DFT results

tetragonal intermetallic Ag₃Cu₂ [P4/nmm], (101) slab, 5.6 Å film / HSE06 (remark: doubtful: it includes the strain energy of another functional's geometry) / specific surface energy 0.99 J/m2
tetragonal intermetallic Zr₂RuZn [P4/mmm] / SG4 / density of states N(E) averaged over approximately EF ± 0.4 eV 0.583 states/eV per atom
post-perovskite NaCoF₃, (110) slab, 8.5 Å film / r2SCAN (remark: doubtful: two programs disagree under PBEsol) / calculated Eg 1.67 eV
orthorhombic LiAlSi₂O₆ [C222], F atom occupying an O lattice site (3-fold site), 1 in 18 / PBEsol / ΔE_sub 3.23 eV